Simulation summary

| formula | space group | method | remark | electron effective mass m* [m_e] |
|---|---|---|---|---|
| Sr4CaS5 | I4/mmm | MS2 | doubtful | 0.42 |